Simulation summary

SrSnV2O8 (space group C2/c), La on Sr's site; r2SCAN with HSE06 band edges (remark: further charges may be stable); unpaired electrons (charge +1): 0.00; unpaired electrons (charge 0): 1
luzonite-type InGa3P4 (space group P-43m), In vacancy; r2SCAN with HSE06 band edges (remark: further charges may be stable); unpaired electrons (charge +3): 0.00; unpaired electrons (charge +1): 0.00; unpaired electrons (charge -1): 2; unpaired electrons (charge -2): 1; unpaired electrons (charge -3): 0.00
ordered Ga0.25Al0.75N (space group P-43m, cubic), magnesium substituting for gallium; r2SCAN with HSE06 band edges (remark: further charges may be stable); unpaired electrons (charge 0): 1; unpaired electrons (charge -1): 0.00
Ir2S3 (space group Pbcn), Br on S's site, site 8d at 0.15 0.11 0.39; r2SCAN with HSE06 band edges (remark: further charges may be stable); unpaired electrons (charge +1): 0.00; unpaired electrons (charge 0): 1
AsNa3S3 (space group P2_13, cubic), vacant arsenic site; r2SCAN with HSE06 band edges (remark: further charges may be stable); unpaired electrons (charge +1): 0.00; unpaired electrons (charge -1): 0.00; unpaired electrons (charge -2): 1; unpaired electrons (charge -3): 0.00
olivine-type Al2MgS4, vacant sulfur site, site 8d at 0.16 0.5 0.24; r2SCAN with HSE06 band edges (remark: further charges may be stable); unpaired electrons (charge +2): 0.00; unpaired electrons (charge 0): 0.00; unpaired electrons (charge -1): 1
CuPSe5Ti (space group P-1, triclinic), hydrogen interstitial; r2SCAN+rVV10 with HSE06 band edges; unpaired electrons (charge +1): 0.00; unpaired electrons (charge 0): 1; unpaired electrons (charge -1): 0.00
2H-BaNiO3, cobalt substituting for nickel; r2SCAN with HSE06 band edges; unpaired electrons (charge +1): 2; unpaired electrons (charge 0): 1; unpaired electrons (charge -1): 0.00
Cu2MoSe4 (space group P-42m, tetragonal), hydrogen interstitial; r2SCAN+rVV10 with HSE06 band edges (remark: further charges may be stable); unpaired electrons (charge +1): 0.00; unpaired electrons (charge 0): 1
IrPSb (space group P2_1/c, monoclinic), vacant antimony site; r2SCAN with HSE06 band edges; unpaired electrons (charge 0): 1; unpaired electrons (charge -2): 1
GeI6K2O18 (space group R-3, rhombohedral), gallium substituting for germanium; r2SCAN with HSE06 band edges; unpaired electrons (charge +3): 2; unpaired electrons (charge 0): 1; unpaired electrons (charge -1): 0.00
GaAl3O6 (space group R-3), interstitial O; r2SCAN with HSE06 band edges (remark: further charges may be stable); unpaired electrons (charge +2): 0.00; unpaired electrons (charge +1): 1; unpaired electrons (charge 0): 0.00; unpaired electrons (charge -2): 0.00